Calculated properties

crystal	space group	case	functional	remark	surface formation energy [J/m^2]
SnSi2CGe2	Imm2	(100) surface, 3.8 Å film	r2SCAN+rVV10	doubtful: it includes the strain energy of another functional's geometry	1.07